DFT results

[LDA] tetragonal intermetallic Ta3NbNi4 (I4mm): theoretical electronic band gap = 0.00 eV
[rev-vdW-DF2] trigonal CsRbPtC2 (cesium rubidium platinum carbide) (P3m1), (11-20) face, 8.2 Å film (remark: doubtful: it includes the strain energy of another functional's geometry): E_surf = 0.42 J/m2